First-principles data

H in an interstitial position paired with Sn substituting for Ga in hexagonal GaN (μ_tot(q = +2) = 0 μB, μ_tot(q = +1) = 1 μB, q = +2 in a metastable atomic configuration) was studied in r2SCAN (remark: one charge is never the lowest (negative U); the pair isn't bound at some charges), where its offset ΔQ of the potential energy curve minima for charge states +2 and +1 equals 4.46 amu^½ Å and its largest atomic displacement between the +2 and +1 charge states equals 0.93 Å.
O substituting for N in wurtzite AlN (space group P63mc) (N↑ − N↓ equivalent to 0 μB at q = +1 and 1 μB at q = 0) was studied in HISS (remark: one charge is never the lowest (negative U)), where its offset ΔQ of the potential energy curve minima for charge states +1 and 0 equals 1.98 amu^½ Å and its largest atomic displacement between the +1 and 0 charge states equals 0.24 Å.
O substituting for As in zinc blende AlAs (space group F-43m) (N↑ − N↓ equivalent to 1 μB at q = 0 and 0 μB at q = -1) was studied in HSE06, where its offset ΔQ of the potential energy curve minima for charge states 0 and -1 equals 6.87 amu^½ Å and its largest atomic displacement between the 0 and -1 charge states equals 0.71 Å.
Zn substituting for Ge in tetragonal GeO2 (μ_tot(q = 0) = 2 μB, μ_tot(q = -1) = 1 μB, q = 0 in a metastable atomic configuration) was studied in HSE06, where its offset ΔQ of the potential energy curve minima for charge states 0 and -1 equals 2.09 amu^½ Å and its largest atomic displacement between the 0 and -1 charge states equals 0.15 Å.
Within DD-r2SCAN, H in an interstitial position paired with a missing N atom in β-Si3N4 (N site, CN = 3 (Si), d_avg = 1.73 Å, M = 0 μB (q = 0), 1 μB (q = -1), metastable at q = -1) (remark: one charge is never the lowest (negative U)) is found to have an offset ΔQ of the potential energy curve minima for charge states 0 and -1 of 1.77 amu^½ Å and a largest atomic displacement between the 0 and -1 charge states of 0.23 Å.
Within HISS, Te substituting for O in α-Al2O3 (N↑ − N↓ equivalent to 0 μB at q = 0 and 1 μB at q = -1) (remark: one charge is never the lowest (negative U)) is found to have an offset ΔQ of the potential energy curve minima for charge states 0 and -1 of 6.85 amu^½ Å and a largest atomic displacement between the 0 and -1 charge states of 0.82 Å.
Within HISS, Sr on Hf's site next to interstitial Li in monoclinic HfO2 (space group P21/c) (net spin 0 μB at charge +1 and 1 μB at charge 0) (remark: one charge is never the lowest (negative U)) is found to have an offset ΔQ of the potential energy curve minima for charge states +1 and 0 of 7.83 amu^½ Å and a largest atomic displacement between the +1 and 0 charge states of 1.51 Å.
Within HSE06, Ge on Hf's site near the interface of monoclinic HfO2(001) on amorphous SiO2 (0.5 Å into the monoclinic HfO2 from interface 2, at a site bonded to 7 O) (remark: one site in one model; a metastable level; includes a wider rearrangement of the stack; involves a charge at which the stack's own anions bond to each other; this method missed its lab check; includes rebonding) is found to have a total mass-weighted displacement, +2/+1 of 12.5 amu^½ Å.
Mo substituting for Si in 3C-SiC (space group F-43m) (N↑ − N↓ equivalent to 1 μB at q = +1 and 2 μB at q = 0) was studied in DD-r2SCAN, where its offset ΔQ of the potential energy curve minima for charge states +1 and 0 equals 0.59 amu^½ Å and its largest atomic displacement between the +1 and 0 charge states equals 0.05 Å.
Re on Ti's site in rutile TiO2 (space group P42/mnm) (net spin 2 μB at charge +1 and 3 μB at charge 0, in a metastable form at charge +1) was studied in HSE06 (remark: depends on the cell's size), where its offset ΔQ of the potential energy curve minima for charge states +1 and 0 equals 2.32 amu^½ Å and its largest atomic displacement between the +1 and 0 charge states equals 0.10 Å.
Within r2SCAN, Li in an interstitial position paired with N substituting for O in alpha-quartz SiO2 (space group P3221) (μ_tot(q = -1) = 1 μB, μ_tot(q = -2) = 0 μB, q = -2 in a metastable atomic configuration) (remark: one charge is never the lowest (negative U); the pair isn't bound at some charges) is found to have an offset ΔQ of the potential energy curve minima for charge states -1 and -2 of 5.04 amu^½ Å and a largest atomic displacement between the -1 and -2 charge states of 0.63 Å.
V_C near the interface in SiO2/4H-SiC model 3, with SiO2 on both polar faces (C-terminated (000-1) 4H-SiC/SiO2 interface 2, site 3.2 Å from it on the 4H-SiC side, bonded to 4 Si) was studied in HSE06 (remark: one site in one model; includes a wider rearrangement of the stack; the carrier is trapped on other atoms nearby; involves a charge that breaks a bond of the interface's own; this method missed its lab check; includes rebonding), where its total mass-weighted displacement, 0/-2 equals 9.6 amu^½ Å.
Within r2SCAN, P substituting for S in sphalerite (ZnS) (N↑ − N↓ equivalent to 0 μB at q = +3 and 1 μB at q = +2) (remark: it has rearranged away from the named sites; one charge is never the lowest (negative U); one charge would lose its carrier to a band) is found to have an offset ΔQ of the potential energy curve minima for charge states +3 and +2 of 8.52 amu^½ Å and a largest atomic displacement between the +3 and +2 charge states of 0.71 Å.
The O self-interstitial in hexagonal La2O3 (space group P-3m1) (μ_tot(q = 0) = 0 μB, μ_tot(q = -1) = 1 μB, q = 0 in a metastable atomic configuration) was studied in HISS (remark: one charge is never the lowest (negative U)), where its offset ΔQ of the potential energy curve minima for charge states 0 and -1 equals 6.15 amu^½ Å and its largest atomic displacement between the 0 and -1 charge states equals 0.96 Å.
Within HISS, Li on Ga's site next to a vacancy of O in beta-Ga2O3 (space group C2/m) (on the Ga site with 4 O neighbours at a mean 1.84 Å and the O site with 3 Ga neighbours at a mean 1.91 Å, net spin 2 μB at charge +2 and 1 μB at charge +1) is found to have an offset ΔQ of the potential energy curve minima for charge states +2 and +1 of 2.67 amu^½ Å and a largest atomic displacement between the +2 and +1 charge states of 0.18 Å.
Within DD-r2SCAN, O in an interstitial position paired with a missing Si atom in zinc blende Si0.5Ge0.5 (space group F-43m) (chemically ordered alloy, total spin moment of 1 μ_B in the -1 charge state and 0 μ_B in the -2 charge state) (remark: the same atoms are lower as another defect) is found to have an offset ΔQ of the potential energy curve minima for charge states -1 and -2 of 2.33 amu^½ Å and a largest atomic displacement between the -1 and -2 charge states of 0.13 Å.